monoclinic zirconium dioxide, Au on the Zr site, charge 0, spin 1/2, about C1 symmetry, nucleus: Zr with 7 O at 2.08 to 2.18 Å, 2.08 Å from the atom with the most spin by DD-PBE0 on HSE06 geometries (remark: this charge is never the stable one; the isotropic part lacks core polarization) → ⁹¹Zr anisotropic hyperfine coupling constant b (A∥ = a + 2b) -0.47 MHz
HZO (Pc), Rh on the Hf site, polar orthorhombic phase, Hf and Zr in alternate (001) planes, charge 0, spin 1/2, about C1 symmetry, nucleus: Zr with 7 O at 2.06 to 2.29 Å, 3.62 Å from the atom with the most spin by r2SCAN on HSE06 geometries (remark: hardly checked against measurements for such a metal; the isotropic part lacks core polarization; in a test radical the isotropic part was over 25% off the all-electron value) → ⁹¹Zr anisotropic hyperfine coupling constant b (A∥ = a + 2b) -2.57 MHz